DFT results

Formula, Space group, Case, Functional, Remark, Result, experimental value
LuSbO₄, P2₁/c, -, hybrid DFT (HSE06), -, calculated band-gap energy 4.36 eV, -
Li₁₀SiP₂Se₁₂, P4₂mc, +1% [100] uniaxial strain, r2SCAN+D3(BJ), -, strain energy Es 0.181 meV/atom; longitudinal stress in uniaxial tension (+) or compression (−) 0.264 GPa, -
IrAu₇, Fm3̄m, -, SevenNet-l3i5 (machine-learned potential), -, formation enthalpy 0.19 eV/atom, -
ZrCoZn₅, P4/mmm, -, DFT (r2SCAN), -, electronic density of states near the Fermi level (within about 0.2 eV) 0.595 states/eV per atom, -
POI3, Pmn21, "+1.5% uniaxial strain along [001], other dimensions held", DD-RSH-CAM, doubtful: the differences between the cells may be largely numerical noise or rounding, calculated minimum vertical band gap 4.540 eV, -
In₄GaPAs₄, Imm2, -, hybrid DFT (HSE06), -, calculated minimum vertical band gap 0.583 eV, -
InAl₃P₃Sb, Pmm2, -, rev-vdW-DF2, doubtful, hole effective mass (harmonic mean over directions) 0.247 m₀, -
In2Se, C2/m, -2.4% biaxial strain in the (100) plane, WC, -, electronic density of states near the Fermi level (within about 0.2 eV) 0.235 states/eV per atom, -
MnIrCoAl, P4/nmm, +0.8% uniaxial strain along [001], MS-B86bl, -, net spin moment 1.08 Bohr magnetons per atom, -
Na₂PbSiSe₄, I4̄2m, -, WC, -, calculated band-gap energy 0.57 eV, -
Mn₂B, I4/mcm, ε_biax = -1.5% in the (001) plane, DFT (LDA), -, electronic density of states near the Fermi level (within about 0.2 eV) 0.837 states/eV per atom, -
InGaS₃, P6₁, -, DFT (r2SCAN), -, me* 0.25 m₀, -
SrTl2Se2O8, R-3m, -, HISS+SOC, without LO-TO splitting, highest phonon wavenumber at q = 0 (without LO–TO splitting) 947 1/cm, -
MnNbSe₃, P2₁/m, constrained to the MnVSe₃ lattice, rVV10, -, electronic density of states near the Fermi level (within about 0.2 eV) 0.497 states/eV per atom; largest on-site spin moment 3.025 μB, -
Nb₃Co₂Rh, Cm, under 6 GPa pressure, DFT (PBEsol), -, electronic density of states near the Fermi level (within about 0.4 eV) 1.044 states/eV per atom, -
Y₂Cu₂Se, P6̄m2, -, hybrid DFT (HSE06), -, calculated band-gap energy 0.00 eV, -
CoNi₃, P6̄m2, ε_biax = +1% in the (0001) plane, DFT (r2SCAN), -, net spin moment 1.03 Bohr magnetons per atom, "unstrained Co0.25Ni0.75 (alloy, fcc, Fm-3m): saturation moment per atom = 0.876 μB (298 K)"
Ni₂VTaO₆, R3, -, SevenNet-l3i5 (machine-learned potential), -, c44 61.30 GPa; VRH Poisson's ratio 0.353; polycrystalline longitudinal elastic wave velocity vl 6.142 km s⁻¹; polycrystalline shear wave velocity 2.929 km s⁻¹; Debye temperature from elastic wave velocities 444.2 K, -
Y₅ScGa₂O₂, Amm2, +3% shear deformation between [010] and [100], hybrid DFT (HSE06), -, electronic density of states near the Fermi level (within about 0.2 eV) 0.540 states/eV per atom, -
CoPd, Pmma, ε_biax = -1.5% in the (001) plane, DFT (PBEsol), -, net spin moment 1.11 Bohr magnetons per atom, "unstrained CoPd (Fm-3m): saturation moment per atom = 1.16 μB (extrapolated to 0 K and infinite field, magnetic induction)"
Ti₃Rh₂Cu₂Al, Pmm2, ε_biax = +1.6% in the (001) plane, DFT (r2SCAN), -, spectral reflectance at 589 nm 51.72 %; RI at 589 nm 3.257; absorption index k at 589 nm 2.977; RI at 193 nm 1.243; absorption index k at 193 nm 2.147, -
Hf₂VS₆, R3̄, under 3 GPa pressure, r2SCAN+rVV10, -, net spin moment 0.11 Bohr magnetons per atom, -
Co₃AlNi₄, P2/m, constrained to the Co₃CuNi₄ lattice, DFT (r2SCAN), -, calculated band-gap energy 0.00 eV, -
Ba₂Si₃O₈, P2₁, ε_biax = -1.5% in the (001) plane, PET-OMAD-S (machine-learned potential), -, strain energy Es 2.190 meV/atom; mean in-plane stress σ∥ (positive = tensile) -1.522 GPa, -